* amorphous SnO2, one Ne atom, at one cell's bottleneck, in a ring of 5 Sn and 5 O atoms, centred 1.64 Å from the nearest atom of the undisturbed glass, closest contact Ne to O 2.19 Å: transition-state theory on r²SCAN+rVV10 (remark: not checked against measurements; a learned potential made the glass; uncertain by an order of magnitude or more; a real film may be far more permeable) log10 of the permeability in mol/(m s Pa) (that cell's, dilute gas, 25 °C) -60.3, log10 of the permeability in mol/(m s Pa) (that cell's, dilute gas, 200 °C) -43.1, log10 of the permeability in mol/(m s Pa) (that cell's, dilute gas, 400 °C) -34.4
* MgSiO₃ with an amorphous structure, one He atom: transition-state theory on r²SCAN on r²SCAN+rVV10 geometries (remark: not checked against measurements; a learned potential made the glass; uncertain by an order of magnitude or more; a real film may be far more permeable) log10 of the permeability in mol/(m s Pa) (dilute gas, 25 °C, median over 5 cells) -31.9, log10 of the permeability in mol/(m s Pa) (dilute gas, 200 °C, median over 5 cells) -25.1, log10 of the permeability in mol/(m s Pa) (dilute gas, 400 °C, median over 5 cells) -21.6, log10 of the permeability in mol/(m s Pa) (dilute gas, 900 °C, median over 5 cells) -18.1
* amorphous Ta2O5, one triplet O2 molecule, at one cell's bottleneck, in a ring of 6 Ta and 6 O atoms, centred 1.22 Å from the nearest atom of the undisturbed glass, closest contact O to O 2.34 Å: transition-state theory on r²SCAN+rVV10 (remark: not checked against measurements; a learned potential made the glass; bonds of the glass change; the search can miss sites where the gas takes an electron or reacts; uncertain by an order of magnitude or more; a real film may be far more permeable) log10 of the permeability in mol/(m s Pa) (that cell's, dilute gas, 25 °C) -58.0, log10 of the permeability in mol/(m s Pa) (that cell's, dilute gas, 200 °C) -42.3, log10 of the permeability in mol/(m s Pa) (that cell's, dilute gas, 400 °C) -34.4
* GeSe₂ with an amorphous structure, one Kr atom, one amorphous cell, at the diffusion path's bottleneck, nearest atom 2.55 Å from its center in the gas-free matrix, minimum penetrant–matrix distance Kr–Se 3.06 Å: transition-state theory on r²SCAN+rVV10 (remark: not checked against measurements; a learned potential made the glass; uncertain by an order of magnitude or more; a real film may be far more permeable) log10 of the permeability in mol/(m s Pa) (that cell's, dilute gas, 25 °C) -30.7, log10 of the permeability in mol/(m s Pa) (that cell's, dilute gas, 200 °C) -24.6, log10 of the permeability in mol/(m s Pa) (that cell's, dilute gas, 400 °C) -21.5
* methyl-terminated OSG (SiCOH) with Me/Si ≈ 0.67 (Si₂₇C₁₈O₄₅H₅₄ cell), one H2O molecule, at one cell's bottleneck, in a ring of 12 Si and 12 O atoms, centred 2.22 Å from the nearest atom of the undisturbed glass, closest contact H to H 1.95 Å: transition-state theory on r²SCAN+rVV10 (remark: not checked against measurements; the glass is a bond-switching model; a lower path may be missing; uncertain by an order of magnitude or more; a real film may be far more permeable) log10 of the permeability in mol/(m s Pa) (that cell's, dilute gas, 200 °C) -16.1, log10 of the permeability in mol/(m s Pa) (that cell's, dilute gas, 400 °C) -15.7
* GeO₂ with an amorphous structure, one HF molecule: transition-state theory on PBE0-D3(BJ) on r²SCAN+rVV10 geometries (remark: not checked against measurements; a learned potential made the glass; may hold only below about 10^1 Pa; uncertain by an order of magnitude or more; a real film may be far more permeable; in some cells a lower path may be missing, or the gas reacts beyond the saddle, or one of the path's saddles is unconfirmed, so the barrier may be too low) log10 of the permeability in mol/(m s Pa) (dilute gas, 25 °C, median over 5 cells) -14.9
* normal-density SiO₂ continuous random network generated by bond switching, one Cl2 molecule, at one cell's bottleneck, in a ring of 8 Si and 8 O atoms, centred 2.08 Å from the nearest atom of the undisturbed glass, closest contact Cl to O 2.68 Å: transition-state theory on r²SCAN+rVV10 (remark: not checked against measurements; the glass is a bond-switching model; may hold only below about 10^4 Pa; uncertain by an order of magnitude or more; a real film may be far more permeable) log10 of the permeability in mol/(m s Pa) (that cell's, dilute gas, 25 °C) -42.9
* As₂Se₃ with an amorphous structure, one CO molecule, one amorphous cell, at the diffusion path's bottleneck, nearest atom 2.17 Å from its center in the gas-free matrix, minimum penetrant–matrix distance C–Se 3.07 Å: transition-state theory on r²SCAN+rVV10 (remark: not checked against measurements; a learned potential made the glass; uncertain by an order of magnitude or more; a real film may be far more permeable) log10 of the permeability in mol/(m s Pa) (that cell's, dilute gas, 25 °C) -24.1, log10 of the permeability in mol/(m s Pa) (that cell's, dilute gas, 200 °C) -20.5, log10 of the permeability in mol/(m s Pa) (that cell's, dilute gas, 400 °C) -18.6